First-principles data

formula  symmetry  case  theory  remark  result
GaMe2Cl adsorbed on bare Cu(111)  -  coverage 1.14 per nm², reacted: split into GaC2H6 (on Cu) and Cl (on Cu), 1 Ga-Cl bond opened  rev-vdW-DF2  -  shortest bond from adsorbate Ga to surface Cu 2.58 Å
InGaZnO4  P2/m  Sn on In's site, Ga and Zn ordered in rows, charge +1, on the In site with 6 O at 2.17 to 2.23 Å, atom: Sn with 6 O at 2.08 to 2.13 Å, part of the defect  HSE06 ΔSCF on r2SCAN geometries  such values missed their lab check, which had only other elements  core-level Sn 3d binding-energy shift (relative to Sn on Ga's site at charge +1) -0.30 eV
HfN  Fm-3m, #225  Ru at an interstitial site  DFT (r2SCAN)  not checked against measurements; it pushes an atom of N off its site  solution energy (against bulk Ru) 9.14 eV
wurtzite-structure Al0.75Sc0.25N with 6.25% cation-site occupancy by zirconium and 2.08% charge-compensating metal-site vacancies  -  (0001) growth plane, -3% biaxial strain, disorder represented by a single quasi-random Al32Sc12Zr3N48 supercell  HSE06 on r2SCAN+rVV10 geometries  this method missed its lab check  calculated band gap (counting any defect levels) 3.43 eV
baddeleyite (O2Zr)  -  oxygen monovacancy (V_O), threefold-coordinated O site, +2 charge state, free-carrier scattering neglected, directionally averaged  HSE06 (partly with r2SCAN force constants) + T-matrix and Boltzmann transport  the same calculation in r2SCAN missed its lab check on dopants that give free carriers; the defect's scattering is probably a little low; the host's anharmonic force constants fit less well than usual; a lower structure may have been missed; this charge state may not be the stable one  lattice thermal conductivity at 300 K (1e17 defects/cm³) 11.1 W/(m K); lattice thermal conductivity at 300 K (1e18 defects/cm³) 11.1 W/(m K); lattice thermal conductivity at 300 K (1e19 defects/cm³) 10.9 W/(m K); lattice thermal conductivity at 300 K (1e20 defects/cm³) 9.52 W/(m K); lattice thermal conductivity at 300 K (1e21 defects/cm³) 5.74 W/(m K)
F-doped anatase TiO2 with 4 F substituting for O and 1 titanium vacancy per 8 formula units  -  minimum-energy configuration among those examined, no residual stress, sp. gr. P2, anatase parent-cell axes (a ≤ b), monodomain at constant strain and 0 K  DFT (LDA)  the same calculation in r2SCAN+rVV10 missed its lab check  lowest principal static permittivity 19.9; middle principal static permittivity 43.4; highest principal static permittivity 51.8
bare TiSi2(001) in the C54 phase  -  tetrakis(dimethylamido)hafnium adsorbed on a full inhibitor layer of pyridine (bound by pyridine → C5H4N* + H*; 3.8 per nm²), less one molecule per cell,, simulation cell cross-section 1.57 nm²  rev-vdW-DF2//r2SCAN+rVV10  not checked against measurements; the slab has a lower form  molecular adsorption energy (negative if bound) -0.83 eV
[IrCl3(H2O)3]⁺ in aqueous solution  -  spin-1/2 octahedral complex  ωB97M-V/SMD//B3LYP-D4 with no outer waters  -  lowest Wiberg bond order from Ir to Cl 0.69; highest Wiberg bond order from Ir to Cl 0.82; lowest Wiberg bond order from Ir to water 0.30; highest Wiberg bond order from Ir to water 0.34
aqueous Si-C hydrolysis of low-k OSG (cluster model SiF3-CH3)  -  no further explicit waters, etchant at 1 mol/L, direct path with no adduct  ωB97M-V/SMD//B3LYP-D4  this method missed its lab check; the change with temperature is unreliable  Gibbs energy barrier at 80 °C (largest rise from the reactants or any minimum reached first) 199.7 kJ/mol; log10 of the Eyring rate per bond in s⁻¹ (80 °C, in pure water) -16.7; Gibbs energy barrier at 160 °C (largest rise from the reactants or any minimum reached first) 207.6 kJ/mol; log10 of the Eyring rate per bond in s⁻¹ (160 °C, in pure water) -12.1
V_O near the SiO2/Si0.5Ge0.5(001) interface, Si0.5Ge0.5 strained to Si  -  0.9 Å into the Si0.5Ge0.5 from interface 1, total charge 0, reaction: Si-Si + H2 → Si-H + H-Si  r2SCAN+rVV10  one path at one site in one model; the reactants have a lower arrangement; not checked against measurements  energy of the initial state relative to the neutral site alone and H2 in the gas 0.09 eV
CH2CCH2 adsorbed on the Al-terminated RuAl(100) surface  -  -  detailed balance with unit sticking on r2SCAN+rVV10//rev-vdW-DF2  the same calculation in rev-vdW-DF2 missed its lab check on binding energies  log10 of the desorption rate constant in s⁻¹ (200 °C) -0.3; log10 of the desorption rate constant in s⁻¹ (300 °C) 2.8; log10 of the desorption rate constant in s⁻¹ (400 °C) 4.9
S in place of one Ru atom 2.3 Å below the stepped Ru(10-15) surface  -  -  BEEF-vdW on rescaled rev-vdW-DF2 geometries  the same calculation in rev-vdW-DF2 missed its lab check on pure metals; metastable, as the impurity lies over 1 eV lower away from the site  substitution energy (S taken from gaseous H2S minus H2, Ru returned to solid Ru) 1.42 eV; segregation energy (from the like site 3.9 Å deep, negative if this site is favored) -0.48 eV
unterminated a-Al2O3 slab  -  etch step HBr(g) → Br (on 1 Al) + H (on 1 O) (HBr splitting its H-Br bond, starting over Al and O), supercell cross-section 1.11 nm²  HSE06-D3(BJ)//r2SCAN+rVV10  one patch of a glass that a learned potential made  calculated gap of the thin slab with its surface states (before the step) 5.36 eV; highest occupied level of the slab (before the step, relative to vacuum) -8.05 eV; lowest unoccupied level of the slab (before the step, relative to vacuum) -2.69 eV; calculated gap of the thin slab with its surface states (with the products adsorbed) 4.84 eV
Ir_2 cluster on a 1T-HfS2 monolayer  -  lowest-energy configuration found, surface reaction allowed  DFT-PBEsol  the same calculation in r2SCAN+rVV10 missed its lab check; it reacts with the surface, and a lower structure may well be missing  binding energy per atom against isolated adatoms (positive if bound) 1.01 eV; energy per atom relative to the bulk metal 1.21 eV; binding energy per atom against free atoms (positive if bound) 7.16 eV
non-crystalline HfO2 with 6.7 surface OH groups per square nanometer  -  FC6H4NH2 adsorbed, simulation cell cross-section 1.19 nm²  r2SCAN+rVV10  one patch of a glass that a learned potential made  shortest distance from the molecule's N to the surface's Hf 2.46 Å; shortest distance from the molecule's H to the surface's O 1.94 Å; net Bader charge of the adsorbed molecule 0.04 e
wurtzite GaN  P6_3mc, #186  complex of a F-for-N substitution and H at an interstitial site, charge +1, C1 symmetry, local vibrational mode: the 2nd highest of 4  DFT (r2SCAN)  -  share of the mode's kinetic energy (on the defect's H) 0.93; share of the mode's kinetic energy (on the defect's F) 0.05; angle of the motion from the c axis (for the defect's H) 57 degrees
gas-phase reaction TiH(NEtMe)3 → Ti(NEtMe)2 + HNEtMe  -  -  ωB97M-V//PBE0-D3(BJ)  not checked against measurements; unsure, as CCSD(T) disagrees  reaction enthalpy at 298 K 231.0 kJ/mol; Gibbs energy of reaction at 298 K and 1 bar 169 kJ/mol; Gibbs energy of reaction at 500 K and 1 bar 125 kJ/mol; Gibbs energy of reaction at 700 K and 1 bar 82 kJ/mol
α-cristobalite SiO2(101) surface with a single-silanol density of 4.9 nm⁻²  -  reaction O-MoCl4* + H2S → O-MoCl3(SH)* + HCl (co-reactant's ligand exchange; following O-H* + MoCl5 → O-MoCl4* + HCl; the grafted Mo is bonded to one O of the surface), periodic surface cell, 1.63 nm²  HSE06-D3(BJ)//r2SCAN+rVV10 with a ωB97M-V cluster correction  not checked against measurements  adsorption energy before reaction (negative if bound) -0.66 eV; reaction energy (from the separated reactants to the separated products) 0.06 eV; reaction energy (from the separated reactants to the adsorbed products, before desorption) -0.40 eV; desorption energy of the gaseous product 0.46 eV
gaseous AsH(iPr)  -  name: hydrido(isopropyl)arsenic  ωB97M-V//ωB97X-D3(BJ)  -  As 4p share of the extra electron's orbital in the relaxed anion 94 %; root-mean-square radius of the extra electron's orbital in the relaxed anion 1.9 Å
amorphous oxide with a metal composition of In:Ga:Zn = 3:1:2  -  In atom (bonded to 5 O at 2.05 to 2.32 Å), quenched sample no. 1, free of defects  DFT (r2SCAN)  such values missed their lab check, which had only other elements; a learned potential made the glass  quadrupole coupling C_Q of ¹¹⁵In -429 MHz; field-gradient asymmetry η 0.34
(Mg, Hf)-codoped w-GaN with Mg on 8.33% and Hf on 8.33% of cation sites  -  (0001) growth plane, 0% biaxial strain, disorder represented by a single quasi-random Ga40Mg4Hf4N48 supercell  DFT (LDA)  the same calculation in r2SCAN+rVV10 missed its lab check  optical permittivity perpendicular to c 5.84; optical permittivity along c 6.05
gas-phase ion-pair dissociation e⁻ + NiCl2(NH3) → NiCl(NH3)⁺ + Cl⁻ + e⁻  -  -  ωB97M-V//ωB97X-D3(BJ)  not checked against measurements; an electronic state is unsure  thermochemical threshold energy at 0 K 7.53 eV
gas-phase ion-pair formation e⁻ + Ru(allyl)I(CO)2 → RuI(CO)2⁻ + allyl⁺ + e⁻  -  -  B2GP-PLYP-D3(BJ)//ωB97X-D3(BJ)  not checked against measurements  thermochemical threshold energy at 0 K 7.51 eV
H-terminated Si(100)-(2×1), one H per surface dimer atom  -  reaction Si-H* + Ru(dmbd)(CO)3 → Si-Ru(CO)3(dmbd·H)* (Ru(dmbd)(CO)3 = tricarbonyl(2,3-dimethylbutadiene)ruthenium), 1.18 nm² periodic slab, gas held at 10 Pa  transition-state theory on ωB97M-V//r2SCAN+rVV10  r2SCAN+rVV10 missed its lab check on sticking probabilities; the saddle may be that of another motion  Arrhenius activation energy of the reaction from the adsorbed state (250 °C) 1.56 eV; log10 of the rate constant of the reaction from the adsorbed state in s⁻¹ (250 °C) -2.6; log10 of the reverse rate constant in s⁻¹ (250 °C) 0.0; log10 of the forward rate per site in s⁻¹, ignoring the reverse reaction (250 °C) -10.8